Calculated properties

| Formula | Symmetry | Method | Result |
|---|---|---|---|
| Al<sub>2</sub>FeRh | I4/mmm, tetragonal | DFT-r2SCAN | Fe 3d projected DOS at the Fermi level (states/eV per Fe atom) 0.35; Rh 4d projected DOS at the Fermi level (states/eV per Rh atom) 0.24; Al 3p projected DOS at the Fermi level (states/eV per Al atom) 0.12 |
| Pt3Ga2As | Cmcm | DFT-r2SCAN | Pt 5d projected DOS at the Fermi level (states/eV per Pt atom) 0.27; Ga 4s projected DOS at the Fermi level (states/eV per Ga atom) 0.065; Ga 4p projected DOS at the Fermi level (states/eV per Ga atom) 0.34; As 4s projected DOS at the Fermi level (states/eV per As atom) 0.071; As 4p projected DOS at the Fermi level (states/eV per As atom) 0.48 |
| In<sub>2</sub>MgRu | Cmcm, orthorhombic | DFT-r2SCAN | Ru 4d projected DOS at the Fermi level (states/eV per Ru atom) 0.35; In 5s projected DOS at the Fermi level (states/eV per In atom) 0.022; In 5p projected DOS at the Fermi level (states/eV per In atom) 0.26 |
| Be<sub>8</sub>RhTa<sub>3</sub> | P3m1, trigonal | DFT-r2SCAN | Ta 5d projected DOS at the Fermi level (states/eV per Ta atom) 0.73; Rh 4d projected DOS at the Fermi level (states/eV per Rh atom) 0.30 |
| ScPd2Pb | Fm-3m | DFT-r2SCAN | Sc 3d projected DOS at the Fermi level (states/eV per Sc atom) 0.60; Pd 4d projected DOS at the Fermi level (states/eV per Pd atom) 0.24; Pb 6s projected DOS at the Fermi level (states/eV per Pb atom) 0.044; Pb 6p projected DOS at the Fermi level (states/eV per Pb atom) 0.49 |
| B<sub>4</sub>Co<sub>5</sub>Sc<sub>2</sub> | Fmmm, orthorhombic | DFT-r2SCAN | Sc 3d projected DOS at the Fermi level (states/eV per Sc atom) 0.63; Co 3d projected DOS at the Fermi level (states/eV per Co atom) 0.39; B 2p projected DOS at the Fermi level (states/eV per B atom) 0.14 |
| InPd<sub>2</sub>Sb | P-6m2, hexagonal | DFT-r2SCAN | Pd 4d projected DOS at the Fermi level (states/eV per Pd atom) 0.31; In 5s projected DOS at the Fermi level (states/eV per In atom) 0.073; In 5p projected DOS at the Fermi level (states/eV per In atom) 0.33; Sb 5s projected DOS at the Fermi level (states/eV per Sb atom) 0.056; Sb 5p projected DOS at the Fermi level (states/eV per Sb atom) 0.67 |
| Ag<sub>2</sub>MgSb | I4/mmm, tetragonal | DFT-r2SCAN | Ag 4d projected DOS at the Fermi level (states/eV per Ag atom) 0.033; Sb 5s projected DOS at the Fermi level (states/eV per Sb atom) 0.044; Sb 5p projected DOS at the Fermi level (states/eV per Sb atom) 0.34 |
| Ba<sub>2</sub>In<sub>2</sub>Sn<sub>5</sub> | P4/mmm, tetragonal | DFT-r2SCAN | Ba 5d projected DOS at the Fermi level (states/eV per Ba atom) 0.37; In 5s projected DOS at the Fermi level (states/eV per In atom) 0.11; In 5p projected DOS at the Fermi level (states/eV per In atom) 0.29; Sn 5s projected DOS at the Fermi level (states/eV per Sn atom) 0.078; Sn 5p projected DOS at the Fermi level (states/eV per Sn atom) 0.48 |
| PdPtZr<sub>2</sub> | Pmn2<sub>1</sub>, orthorhombic | DFT-r2SCAN | Zr 4d projected DOS at the Fermi level (states/eV per Zr atom) 0.91; Pd 4d projected DOS at the Fermi level (states/eV per Pd atom) 0.13; Pt 5d projected DOS at the Fermi level (states/eV per Pt atom) 0.12 |
| AsGe<sub>2</sub>Sc<sub>6</sub>Se<sub>3</sub> | C2/m, monoclinic | DFT-r2SCAN | Sc 3d projected DOS at the Fermi level (states/eV per Sc atom) 0.32; Ge 4s projected DOS at the Fermi level (states/eV per Ge atom) 0.001; Ge 4p projected DOS at the Fermi level (states/eV per Ge atom) 0.079; As 4s projected DOS at the Fermi level (states/eV per As atom) 0.001; As 4p projected DOS at the Fermi level (states/eV per As atom) 0.042; Se 4p projected DOS at the Fermi level (states/eV per Se atom) 0.039 |
| Se<sub>6</sub>Y<sub>5</sub> | C2/m, monoclinic | r2SCAN+rVV10 | Y 4d projected DOS at the Fermi level (states/eV per Y atom) 0.72; Se 4p projected DOS at the Fermi level (states/eV per Se atom) 0.075 |